Computed values

Formula	Space group	Case	Method	Result
Sc₄Au₂CuGa	R3̄m	-	DFT-PBEsol	density of electronic states g(E) within roughly 0.4 eV on either side of the Fermi level 0.807 states/eV per atom
cubic FeHfF₆	-	In incorporated on the Hf sublattice (In_Hf), substituted fraction x = 1/4	MS-PBEl	density of electronic states g(E) within roughly 0.4 eV on either side of the Fermi level 0.254 states/eV per atom; spin polarization near E_F -100 %; total spin moment per cell 17 μ_B; largest single-site spin moment (m_max) 3.927 μ_B
HfCoSn	P6̄2c	-	MS-PBEl	density of electronic states g(E) within roughly 0.4 eV on either side of the Fermi level 0.419 states/eV per atom
Zr₃Ir₄	R3̄	Au incorporated on the Ir sublattice (Au_Ir) (14-fold site), substituted fraction x = 1/16	LAK	density of electronic states g(E) within roughly 0.4 eV on either side of the Fermi level 0.528 states/eV per atom